First-principles data

| compound | space group | case | method | remark | theoretical band gap Eg [eV] | expt. |
|---|---|---|---|---|---|---|
| TaNb3C4 | P21/m | at 3 GPa | SCAN | - | 0.00 | - |
| HfPtCuIn | F-43m | - | DFT-HSE06 | - | 0.00 | - |
| O8SnTa2Ti | P2/m | at p = 7.5 GPa | DFT-HSE06 | - | 0.00 | - |
| O7PbPr2Sc2 | I4/mmm | at p = 2 GPa | DFT-r2SCAN | - | 0.15 | - |
| La4O3 | I4/mmm | (001)-plane biaxial strain: -1% | optB88-vdW | - | 0.00 | - |
| HgMnZn3Zr | R3m | uniaxial strain ε = +2.4% along [0001] | AM05 | - | 0.00 | - |
| Sr2B2SiO7 | P-421m | - | DFT-HSE06 | - | 6.95 | - |
| ClSeY | Pmmn | - | HSE06+D3 | - | 3.27 | - |
| ordered In0.6Al0.4Sb0.6As0.4 | Cm | at p = 1 GPa | DFT-HSE06 | - | 0.91 | - |
| orthorhombic Cu2Se4SiZn | - | (010)-plane biaxial strain: +2% | DFT-HSE06 | - | 1.59 | unstrained Cu2Se4SiZn (wurtz-stannite, Pmn21): band gap 2.2 eV (300 K, indirect) |
| C4H12F4O2Se2Sn2 | P-1 | at p = 2 GPa | B1WC | - | 4.69 | - |
| Ni3GeSe4 | Pc | - | vdW-DF2 | - | 0.00 | - |
| BrGeH3 | Cmc2_1 | - | DFT (LDA) | - | 3.35 | - |
| rhombohedral double perovskite Ba2BiO6Sb | - | (0001)-plane biaxial strain: -1% | DFT-PBEsol | - | 1.82 | - |
| Al4CuTi5 | P4/mmm | - | DFT-PBEsol | - | 0.00 | - |
| CoInLa3S7 | P6_3 | spin polarisation off | DFT-HSE06 | doubtful: the gap is so narrow that the bands may be crossed or inverted | 0.11 | - |
| AlKTe2 | I4/mcm | - | DD-r²SCANH | - | 2.95 | - |
| InIrRh6 | P4/mmm | uniaxial strain ε = +1.5% along [001] | DFT-HSE06 | - | 0.00 | - |
| BaLaPSe | R3m | - | DFT-HSE06 | - | 1.45 | - |
| PuSb | Fm-3m | +0.75% biaxial strain in the (001) plane | DFT-HSE06 | - | 0.00 | - |
| Be5Cd3S4Se4 | P3m1 | at p = 4 GPa | DFT-r2SCAN | - | 1.14 | - |
| Mo2CrN | P63/mmc | - | r²SCAN+rVV10 | - | 0.00 | - |
| CaF2 | Fm-3m | uniaxial strain ε = +0.5% along [111] | DFT-HSE06 | - | 9.34 | unstrained CaF2 (Fm-3m): band gap 12.6 eV |
| ordered Cd0.75Zn0.25Se0.25Te0.75 | P3m1 | - | MVS | - | 1.87 | - |
| BaFSbTe2 | C2/m | - | optB88-vdW | - | 0.38 | - |
| CaCl6CsSb | P312 | (0001) in-plane biaxial strain of +1%, no out-of-plane cell relaxation | DD-r²SCANH | - | 6.01 | - |
| CuF4Pt | Immm | - | WC | - | 0.00 | - |
| TiSn2Te6 | R-3 | - | HSE06+D3(BJ) | - | 0.00 | - |
| C16H24B2P2 | P-1 | - | HSE06+D3(BJ) | - | 5.03 | - |
| YB6 | Pm-3m | +3% uniaxial strain along [111], other dimensions held | DFT-PBEsol | - | 0.00 | - |
| AgAlO8Se2 | C2/m | at p = 2 GPa | sX-LDA | - | 4.55 | - |
| BaLaP2Pd2 | P-3m1 | (0001)-plane biaxial strain: -1.2% | DFT-HSE06 | - | 0.00 | - |